Computed values

Within DFT (r2SCAN), the (110) facet of Ti3Co2 in P4/mmm, tetragonal (4.2 Å film) (remark: doubtful) is found to have a mean nearest-neighbour distance of 2.399 Å, a film thickness (nucleus to nucleus) of 2.177 Å and a minimum interatomic distance of 2.333 Å.
An ultrathin sheet of AgGaP2Se6 in P-31c, trigonal (2 layers) was studied in HSE06+D3, where its mean nearest-neighbour distance equals 2.298 Å, its separation of the outermost nuclei along the surface normal equals 10.25 Å and its mean layer spacing equals 6.821 Å.
Within DFT (r2SCAN), the (001) facet of Nb8Pd in Fmmm, orthorhombic (13.7 Å film) is found to have a mean nearest-neighbour distance of 2.769 Å, a film thickness (nucleus to nucleus) of 11.37 Å and a minimum interatomic distance of 2.726 Å.
A (010) film of MgCd4Se5 (about 9 Å thick ({110} on the underlying cubic axes), with Te for the outermost Se) was studied in DFT (PBEsol), where its mean nearest-neighbour distance equals 2.617 Å, its separation of the outermost nuclei along the surface normal equals 7.441 Å and its substituent–host NN distance in the slab equals 2.704 Å.
Within hybrid DFT (HSE06), the (11-20) facet of ordered In0.2Ga0.8P0.2As0.8 in R3m, rhombohedral (6.0 Å film) is found to have a mean nearest-neighbour distance of 2.435 Å, a film thickness (nucleus to nucleus) of 4.878 Å and a minimum interatomic distance of 2.327 Å.
The (010) facet of ordered ScSe0.8S0.2 in Immm, orthorhombic (5.3 Å film) was studied in DFT (r2SCAN), where its mean nearest-neighbour distance equals 2.671 Å, its film thickness (nucleus to nucleus) equals 3.469 Å and its minimum interatomic distance equals 2.565 Å.
The (11-20) facet of GaAl4N2As3 in R3m, rhombohedral (5.5 Å film) was studied in DFT (r2SCAN), where its mean nearest-neighbour distance equals 2.132 Å, its film thickness (nucleus to nucleus) equals 4.642 Å and its minimum interatomic distance equals 1.804 Å.
The (11-20) facet of ordered Mg0.4Cd0.6S0.6Se0.4 in R3m, rhombohedral (6.2 Å film) was studied in hybrid DFT (HSE06), where its mean nearest-neighbour distance equals 2.478 Å, its film thickness (nucleus to nucleus) equals 4.749 Å and its minimum interatomic distance equals 2.362 Å.
The (110) facet of CuGeP2 in I-42d, tetragonal (3.7 Å film) was studied in DFT (r2SCAN), where its mean nearest-neighbour distance equals 2.208 Å, its film thickness (nucleus to nucleus) equals 2.278 Å and its minimum interatomic distance equals 2.186 Å.
An ultrathin sheet of ordered MoSe1.5Te0.5 in Pm, monoclinic (1 layer) was studied in r2SCAN+D3(BJ), where its mean nearest-neighbour distance equals 2.567 Å, its separation of the outermost nuclei along the surface normal equals 3.704 Å, its unit-cell parameter a equals 3.310 Å and its unit cell dimension b equals 6.079 Å.
Within DFT (r2SCAN), the (010) facet of ordered In0.8Ga0.2As0.8Sb0.2 in Imm2, orthorhombic (8.6 Å film) is found to have a mean nearest-neighbour distance of 2.598 Å, a film thickness (nucleus to nucleus) of 7.717 Å and a minimum interatomic distance of 2.438 Å.
Within DFT (r2SCAN), the (010) surface of Pd6AuSb2 in C2/m (6.2 Å film) is found to have a mean nearest-neighbour distance of 2.717 Å, a film thickness (nucleus to nucleus) of 4.559 Å and a minimum interatomic distance of 2.691 Å.
Within DFT (PBEsol), a (001) film of Al (about 12 Å thick, with Ni for the outermost Al) is found to have a mean nearest-neighbour distance of 2.533 Å, a separation of the outermost nuclei along the surface normal of 8.793 Å and a substituent–host NN distance in the slab of 2.379 Å.
Within DFT (r2SCAN), the (11-20) surface of YHf2N3 in P-3m1 (9.7 Å film) is found to have a mean nearest-neighbour distance of 2.200 Å, a film thickness (nucleus to nucleus) of 8.866 Å and a minimum interatomic distance of 2.085 Å.
The (010) surface of Sn5Se6 in C2/m (12.3 Å film) was studied in DFT (PBEsol), where its mean nearest-neighbour distance equals 2.733 Å, its film thickness (nucleus to nucleus) equals 10.19 Å and its minimum interatomic distance equals 2.564 Å.
Within hybrid DFT (HSE06), the (100) facet of ordered Mg0.4Cd0.6S in I-4m2, tetragonal (4.1 Å film) is found to have a mean nearest-neighbour distance of 2.405 Å, a film thickness (nucleus to nucleus) of 2.493 Å and a minimum interatomic distance of 2.365 Å.